[HSE06 hybrid DFT] Al5Co6Ge in Cmmm, no. 65: magnetic moment per atom = 0.3 Bohr magnetons per atom
[HSE06 hybrid DFT] Sn2Mn6CN in C2/m, no. 12 (remark: doubtful: it relaxed to a cell whose proportions differ from the given one's by over 8%): magnetic moment per atom = 2.5 Bohr magnetons per atom
[r2SCAN+D3(BJ)] NiAl3Te4Br4 in P1, no. 1: magnetic moment per atom = 0.1 Bohr magnetons per atom
[WC] CoRu2Mo in P-6m2, no. 187: magnetic moment per atom = 0.4 Bohr magnetons per atom
[AM05] VCrFe2 in F-43m, (110) surface, 6.0 Å film (remark: doubtful): magnetic moment per atom = 0.7 Bohr magnetons per atom
[GGA-PBEsol] BiIn2IrO8 in Cmmm, no. 65, (010)-oriented surface, 10.4 Å film (remark: not the ground state): magnetic moment per atom = 0.1 Bohr magnetons per atom
[SOGGA] Mn2Ga2Si, (0001) film, about 10 Å thick (on the ordered crystal's own axes): magnetic moment per atom = 0.8 Bohr magnetons per atom
[PBEsol+SOC] neodymium monotelluride, (001)-cut slab, about 10 Å thick: magnetic moment per atom = 1.8 Bohr magnetons per atom
[DFT-LDA] Pt3Ni7 in Pmm2: magnetic moment per atom = 0.5 Bohr magnetons per atom
[r2SCAN meta-GGA] Co4Fe5Ge in C2/m, no. 12, (100)-oriented surface, 23.0 Å film: magnetic moment per atom = 2.1 Bohr magnetons per atom
[HSE06 hybrid DFT] MoZnF6 in C2/m, no. 12, two-dimensional crystal, 2 layers: magnetic moment per atom = 0.2 Bohr magnetons per atom
[GGA-PBEsol] Ti4MnSe8 in F-43m, (001) surface, 5.2 Å film: magnetic moment per atom = 0.5 Bohr magnetons per atom
[GGA-PBEsol] TiVO4 in Pmma: magnetic moment per atom = 0.2 Bohr magnetons per atom
[PBEsol+SOC] Al2Ni2PtCo in P4mm, no. 99, (110)-oriented surface, 4.0 Å film: magnetic moment per atom = 0.2 Bohr magnetons per atom
[HSE06 hybrid DFT] Al3ZnCo2 in P4/mmm, no. 123, (110)-oriented surface, 6.1 Å film: magnetic moment per atom = 0.4 Bohr magnetons per atom
[HISS] In3Ru, (100)-cut slab, about 10 Å thick, with Tl for the outermost In: magnetic moment per atom = 0.2 Bohr magnetons per atom
[PBEsol+SOC] NdTeCl in P4/nmm, no. 129, (001)-oriented surface, 8.0 Å film: magnetic moment per atom = 1.0 Bohr magnetons per atom
[r2SCAN meta-GGA] AlFeCrW in F-43m, no. 216, (110)-oriented surface, 6.2 Å film: magnetic moment per atom = 0.9 Bohr magnetons per atom
[r2SCAN+rVV10] AlAg2Ti in P4/mmm, no. 123, (110)-oriented surface, 8.4 Å film: magnetic moment per atom = 0.4 Bohr magnetons per atom
[r2SCAN meta-GGA] Co5Fe4 in I4/mmm, no. 139: magnetic moment per atom = 2.3 Bohr magnetons per atom
[r2SCAN meta-GGA] Al5PdCo4 in P4/mmm, no. 123, (101)-oriented surface, 11.0 Å film: magnetic moment per atom = 0.3 Bohr magnetons per atom
[WC] InNi3 in P6_3/mmc, no. 194: magnetic moment per atom = 0.1 Bohr magnetons per atom
[HSE06 hybrid DFT] Pr2S2Te in I4/mmm, no. 139: magnetic moment per atom = 0.8 Bohr magnetons per atom
[HSE06 hybrid DFT] VCaAs2O8 in C2/m, no. 12, (100)-oriented surface, 4.0 Å film: magnetic moment per atom = 0.1 Bohr magnetons per atom
[GGA-PBEsol] Pt2CoFe in Cm, no. 8, (010)-oriented surface, 8.0 Å film: magnetic moment per atom = 1.4 Bohr magnetons per atom
[r2SCAN meta-GGA] CuSrO2, (100)-cut slab, about 9 Å thick, with Co for the outermost Cu: magnetic moment per atom = 0.3 Bohr magnetons per atom
[MS-B86bl] CuCo4 in R-3m, no. 166: magnetic moment per atom = 1.4 Bohr magnetons per atom
[r2SCAN+SOC] CrFrSe2 in R-3m, no. 166: magnetic moment per atom = 0.8 Bohr magnetons per atom
[DFT-LDA] PtVSSe3 in Cm, no. 8, two-dimensional crystal, 2 layers: magnetic moment per atom = 0.1 Bohr magnetons per atom
[r2SCAN meta-GGA] PtNiO2, (11-20) film, about 7 Å thick (on the ordered crystal's own axes), with Co for the outermost Ni: magnetic moment per atom = 0.3 Bohr magnetons per atom
[r2SCAN meta-GGA] Al5CuPtCo in P4mm, no. 99, (110)-oriented surface, 10.0 Å film: magnetic moment per atom = 0.1 Bohr magnetons per atom
[HSE06 hybrid DFT] CoPdNi4 in P3m1, (11-20) surface, 3.8 Å film (remark: doubtful: the run may have ended in a false, metastable or unconverged electronic or spin state): magnetic moment per atom = 1.1 Bohr magnetons per atom